Within PBEsol, an isolated Ti adatom on Cu(100) (remark: the same calculation in r2SCAN+rVV10 missed its lab check on barriers) is found to have a hopping diffusion barrier in the easiest direction of 0.550 eV and a barrier for exchange with a surface atom of 0.769 eV.
CH3C(CH)CH3 adsorbed on Mo/N-terminated β-Mo2N(001) was studied in RPBE//rev-vdW-DF2 (remark: the same calculation in rev-vdW-DF2 missed its lab check; some starts fell apart, so it may be short-lived), where its formation energy (against CH4(g) and H2(g)) equals 3.94 eV.
Within HISS, Ta on Hf's site in HfO2 (Pca21) (net spin 0 μB at charge -3 and 1 μB at charge -4) (remark: this method missed its lab check) is found to have a transition level above valence band (-3/-4) of 6.27 eV and a transition level below conduction band (-3/-4) of 0.70 eV.
Within HSE06 ΔSCF on r2SCAN+rVV10 geometries, an N atom (in C8H25MoN4; bonded to H, 2 C and Mo) of reacted Mo(NMe2)4 (turned into C8H25MoN4 (with H from the slab, on O)) on amorphous SiO2 with 4.1 OH per nm² (coverage 0.69 per nm²) (remark: not checked against measurements; one small patch, and a learned potential made the glass; the surface is metastable, as it has a lower form; other products may be lower) is found to have a core-level N 1s binding-energy shift (relative to N bonded to 2 C and Mo in gaseous Mo(NMe2)4) of 1.85 eV.
Within ωB97M-V//r2SCAN+rVV10, EtSH adsorbed on bare amorphous InGaZnO4 (coverage 0.86 per nm², reacted: split into C2H5S (on Zn) and H (on O), 1 S-H bond opened) (remark: not checked against measurements; one small patch, and a learned potential made the glass; other products may be lower) is found to have a reactive adsorption energy from the gas (negative if exothermic) of -2.28 eV.
Within LDA on r2SCAN geometries, slip by 1/3[2-1-10] on the (0001) plane in InAs (P63mc) (cut between bilayers, i.e. shuffle set) (remark: not checked against measurements) is found to have a unstable stacking fault energy (relaxed only along the normal) of 781 mJ/m².
Within scalar-relativistic MP2, a single gas-phase pair of neutral Ca and Ge atoms (lowest electronic state found, relative to the separated-atom limit) (remark: not checked against measurements) is found to have an interaction energy (1.8 Å apart) of 4.841 eV, an interaction energy (2 Å apart) of 2.465 eV, an interaction energy (2.2 Å apart) of 0.526 eV and an interaction energy (2.4 Å apart) of -0.594 eV.
Within transition-state theory on r2SCAN+rVV10 with PBEsol's prefactor, a single Ru adatom at a close-packed step of Rh(100) (remark: this method missed its lab check on barriers; the program warned about an electronic state; functionals disagree on its spin; the slab's magnetism may be an artefact) is found to have a rate per path of descending the step by a hop (25 °C) of 1.1e-12 s⁻¹, a rate per path of descending the step by a hop (100 °C) of 9e-08 s⁻¹, a rate per path of descending the step by a hop (250 °C) of 0.036 s⁻¹ and a rate per path of descending the step by a hop (400 °C) of 46 s⁻¹.
Within HSE06 on r2SCAN geometries, an O atom (bonded to 2 In and 1 Zn; 3.55 Å from the defect) at interstitial H (charge -1; as a hydroxyl; nearest metals Ga at 2.4 Å, Zn at 2.6 Å, In at 2.7 Å, Ga at 2.8 Å and In at 2.9 Å) in non-crystalline In–Ga–Zn oxide with [In]:[Ga]:[Zn] = 3:2:1 (remark: such values missed their lab check; a learned potential made the glass; it may ionize in a larger cell; metals trap two of the electrons, and in HSE06 such forms are almost never as stable as charge +1) is found to have a quadrupole coupling C_Q of ¹⁷O of 5.88 MHz.
a water interstitial (H2O or 2 OH) in amorphous In-Ga-Zn oxide of atomic ratio In:Ga:Zn = 3:1:2 (averaged over sites lining the voids) was studied in DD-PBE0 (remark: a learned potential made the glass; not checked against measurements, and a related check on crystals missed), where its energy as two hydroxyls less that as the whole molecule equals -0.68 eV.
Within r2SCAN, a Zn atom (bonded to 4 O; 3.36 Å from the defect) at interstitial H (charge +1; as a hydroxyl; nearest metals Zn at 2.5 Å, Zn at 2.7 Å, Zn at 2.8 Å, Ga at 2.8 Å and Ga at 3.1 Å) in amorphous ternary oxide containing gallium and zinc in a mole ratio of 1 to 2 (remark: not checked against measurements; a learned potential made the glass; includes a lasting rearrangement of the glass; without the cell's charged background, about 0.2 eV higher per unit of positive charge; with the core hole its sign may differ) is found to have an initial-state Zn 1s binding-energy shift (relative to its element's mean in the defect-free film) of -0.22 eV and an initial-state Zn 1s binding-energy shift (relative to the same atom without the defect) of -0.03 eV.
Within r2SCAN+rVV10//rev-vdW-DF2, CH3CC adsorbed on Ru(0001) precovered with 2.0 CN per nm² (1.02 nm² cell) (remark: the same calculation in rev-vdW-DF2 missed its lab check on clean surfaces) is found to have a formation energy (against CH4(g) and H2(g)) of 2.52 eV and a change in adsorption energy from the clean surface (positive if weaker) of 0.06 eV.
Within PBE0-D3(BJ)/SMD//B3LYP-D4, the aqueous cleavage of the B-O bond of [B(OH)3-OSiH3]⁻ (a cluster model of borosilicate glass) by HF with H3O⁺ (3 further explicit waters, etchant at 1 mol/L, its parts already together, dissociative path) (remark: this method missed its lab check) is found to have a Gibbs energy barrier at 25 °C (largest rise from the reactants or any minimum reached first) of 37.0 kJ/mol and a log10 of the Eyring rate per bond in s⁻¹ (25 °C, 1 mol/L of preassociated etchant) of 6.3.
ZrCo3B2 (P6/mmm) (r2SCAN-optimized geometry) was studied in PBEsol + Boltzmann transport with a constant mean free path (remark: the same calculation in r2SCAN missed its lab check; the lattice has imaginary phonons at 295 K in one or more functionals; the mean Hall coefficient's sign depends on the scattering that is assumed; so anisotropic that a polycrystal's value can lie far from the mean), where its apparent carrier density from the size of the mean Hall coefficient at 295 K equals 11.0 ×10²² cm⁻³ and its Hall mobility at 295 K per nm of mean free path equals 0.581 cm²/(V s).
A free-standing wire, 0.46 nm across and running along [10-10], of TaN (P-6m2) (8 atoms per unit cell, composition Ta4N4, T = 300 K, transport along the wire axis) was studied in PBEsol + non-self-consistent spin-orbit coupling on rescaled r2SCAN geometries (remark: not checked against measurements; partly reconstructed from the ideal cut), where its ballistic conductance (Fermi level shifted by -0.2 eV) equals 0.0185 G₀, its ballistic conductance (Fermi level shifted by -0.1 eV) equals 0.0004 G₀, its ballistic conductance (Fermi level shifted by +0.1 eV) equals 0.0009 G₀ and its ballistic conductance (Fermi level shifted by +0.2 eV) equals 0.0418 G₀.
Within PBE0-D3(BJ), the gas-phase reaction TiCl4(C2H4) → TiCl4 + C2H4 (remark: a ligand is only loosely held) is found to have a shortest Ti-C distance to the leaving ligand in the reactant of 3.926 Å, a longest Ti-C distance to the leaving ligand in the reactant of 3.931 Å, a total Wiberg-Mayer bond order to the leaving ligand of 0.00, a Bader charge on the leaving ligand in the reactant of 0.01 e and an electronic dissociation energy to unrelaxed fragments of 13 kJ/mol.
Zn/Si co-substituted wurtzite GaN with cation-site fractions of 4.17% Zn and 4.17% Si (zero stress, single Ga44Zn2Si2N48 SQS, lowest-energy unconstrained switching path found, 48 f.u. reversed) was studied in HSE06 on r2SCAN+rVV10 geometries (remark: not checked against measurements), where its switching barrier equals 111.2 meV per formula unit.
the reaction AlCpCl2* → AlCpCl* + Cl* on Al/Rh-terminated RhAl(110) was studied in harmonic transition-state theory on RPBE//rev-vdW-DF2, where its log10 of the forward rate constant in s⁻¹ (200 °C) equals 9.3, its log10 of the forward rate constant in s⁻¹ (300 °C) equals 9.8, its log10 of the forward rate constant in s⁻¹ (400 °C) equals 10.2, its log10 of the backward rate constant in s⁻¹ (300 °C, per site at unit coverages) equals 9.0 and its log10 of the reaction probability per collision from the gas (300 °C) equals -1.5.
Within RPBE//r2SCAN+rVV10, the etch step F2(g) → F (on a further Si and a further Si) + F (on a further Si), with the surface's Si-Si parted (the first reaction of F2 near the Ge-Si back bond of (*Si)GeF3; once the site has reacted with 2 F2; Ge in place of the reacting Si atom) on Si(100)-(2×1), with one F on each dimer atom (1.18 nm² cell) (remark: not checked against measurements) is found to have an adsorption energy before reaction (negative if bound) of 0.14 eV and a reaction energy (from the separated reactants to the product) of -4.67 eV.
Within PBEsol, titanium-doped HfO2 in the polar Pca2_1 phase, Ti on 6.25% of cation sites (ε_biax = +2%, (111) film, one Hf30Ti2O64 SQS, monodomain, axes: 1 long, 3 along P (P = 0 in fluorite)) (remark: not checked against measurements) is found to have a piezoelectric constant d33,f of a clamped film (along its normal) of -0.95 pm/V.
Heusler Rh2CuSn (Fm-3m) (r2SCAN structure) was studied in LAK + Boltzmann transport with a constant relaxation time (remark: the same calculation in r2SCAN missed its lab check on Hall coefficients for a constant mean free path), where its ordinary weak-field Hall coefficient at 295 K (negative if electron-like) equals 3.21 ×10⁻¹⁰ m³/C.
Within B2GP-PLYP-D3(BJ)//ωB97X-D3(BJ), the gas-phase dissociative ionization e⁻ + LaCl2(NMe2) → LaCl2 + NMe2⁺ + 2 e⁻ (remark: not checked against measurements; a ground state's spin is unsure; the ion is taken intact, though it has a lower isomer) is found to have a thermochemical threshold energy at 0 K of 12.53 eV.
(001)-oriented polar orthorhombic Hf0.5Zr0.5O2 (space group Pca2_1) between short-circuited (110)-oriented tungsten electrodes (8 cation planes thick, ordered alloy, bcc W strained to fit the film, abrupt single-domain model, polarization counted from cubic fluorite, with 1/2 O removed and 1/2 F added for each outermost cation at its top interface, polarized away from the top interface) was studied in LDA on r2SCAN+rVV10 geometries (remark: not checked against measurements), where its shift of the top interface's electron barrier from the stoichiometric interface's equals -0.24 eV.
a single S-for-Ir substitution in the uppermost atomic plane of Ir(111) (S displaced from the lattice site after relaxation) was studied in BEEF-vdW on rescaled rev-vdW-DF2 geometries (remark: the same calculation in rev-vdW-DF2 missed its lab check on pure metals), where its substitution energy (S taken from gaseous H2S minus H2, Ir returned to solid Ir) equals -0.19 eV and its segregation energy (from the like site 4.4 Å deep, negative if this site is favored) equals -2.68 eV.